First-principles data

r2SCAN+rVV10 run on F/a-SiO2 at 4.1 F atoms nm⁻², N atom (bonded to 2 C, and to Si of the surface) of intact adsorbed 1,2,4-triazole, coverage 0.69 per nm² (remark: one small patch, and a learned potential made the glass; the surface is metastable, as it has a lower form) finished: shortest bond length N-C = 1.32 Å, longest bond length N-C = 1.36 Å, bond length N-Si (to the surface) = 2.03 Å, height above the adsorbate-free surface's top heavy atom = 0.2 Å
r2SCAN+rVV10 run on θ-TaN(0001), with a full layer of NH in the places of the next N, N atom (in C6H18HfN3; bonded to 2 C and Hf; accepting an H bond from N; one of 3 alike) of the adsorbed product of the step N-H* + Hf(NMe2)4 → N-Hf(NMe2)3* + HNMe2, coverage 1.12 per nm² (remark: an idealized termination; the program warned about the relaxation's electronic state; the product may have lower forms) finished: shortest bond length N-C = 1.44 Å, longest bond length N-C = 1.45 Å, bond length N-Hf = 2.10 Å, hydrogen-bond length from H to its acceptor (accepted from N) = 2.17 Å, height above the adsorbate-free surface's top heavy atom = 2.7 Å